Computed values

crystal, system, theory, WF [eV]
LaPdBi2, "slab model of the (101) surface, about 8 Å thick (on the ordered crystal's own axes), with Pb for the outermost Bi", LDA, 4.37